Simulation summary

* GeSi2Se4S2 (space group Fdd2): DFT (PBE) enthalpy of formation -0.44 eV atom⁻¹
* lead mercury sulfide (Pb3Hg2S5) (space group Cmcm): DFT (r2SCAN) enthalpy of formation -0.48 eV atom⁻¹